Simulation summary

We ran RPBE ΔSCF on r2SCAN+rVV10 geometries on a surface Rh atom (bonded to 9 Rh, and to Ru of the adsorbate; level with the adsorbate-free surface's top heavy atom; one of 2 alike) beside intact adsorbed Ru(EtCp)2 on bare Rh(111) (coverage 1.01 per nm²) (remark: its lab check passed, but had no case like this; partly dissociated, with a bond stretched by over 18%) and found that its Rh 3d5/2 BE (vs. EF, one-point calibration to experiment) is 306.91 eV and its Rh 3d5/2 binding energy shift relative to the substrate peak is -0.31 eV.